| Formula | Symmetry | Case | Theory | Bader charge on a single Hf atom at 2.9 Å from the defect centre [e] | Average partial charge from Bader analysis of 2 hafnium atoms 3.0 Å away from the defect center [e] | Bader charge on a single Hf atom at 3.2 Å from the defect centre [e] | Average partial charge from Bader analysis of 2 oxygen atoms 3.3 Å away from the defect center [e] | Bader charge on a single Hf atom at 3.3 Å from the defect centre [e] | Bader charge on a single O atom at 4.0 Å from the defect centre [e] |
|---|---|---|---|---|---|---|---|---|---|
| monoclinic HfO2 | P21/c | interstitial Hf, charge +4 | r²SCAN | 2.60 | 2.62 | 2.63 | -1.35 | 2.67 | -1.26 |